* CuAu-ordered CuInS2 (space group P-4m2), +1% biaxial strain in the (001) plane, other dimensions held: HISS calculated energy band gap 1.75 eV; vs observed: unstrained CuInS2 (I-42d): band gap = 1.53 eV (bulk)